Computed values

1. cubic NbB6 [Pm-3m]: PBE net magnetization 0.00 μB/atom
2. trigonal RbSnF3 [P31c]: PBEsol net magnetization 0.00 μB/atom
3. ScV2H7 [I41md]: r²SCAN net magnetization 0.00 μB/atom
4. hexagonal ErGa2 [P6/mmm]: PBE (remark: 4f moments left out) net magnetization 0.00 μB/atom
5. tetragonal ZrFe2Si2 [I4/mmm]: PBE net magnetization 0.00 μB/atom
6. Fe8C [I4/mmm]: r²SCAN net magnetization 2.24 μB/atom
7. KBBr4 [Cmcm]: PBE net magnetization 0.00 μB/atom
8. orthorhombic Ba4Fe3O7 [Immm]: r²SCAN+U net magnetization 0.00 μB/atom